First-principles data

Crystal, Symmetry, System, Theory, Mean αL (300–1600 K) from MD with a DFT-corrected interatomic potential [ppm/K]
boron nitride, "P6₃/mmc, No. 194", temperature: 1600, "PET-MAD corrected by r2SCAN, by classical dynamics", 20.2